First-principles data

- Y3Co2Al3H (Amm2): r2SCAN+rVV10 density 4.72 g/cm³, energy above competing phases 168 meV/atom, cohesive energy 4.39 eV/atom, states at Fermi level 0.53 per eV per atom
- tetragonal Rb6Mg5Br2Cl14 (I4mm): evGW0 from r2SCAN least direct gap by evGW0 7.98 eV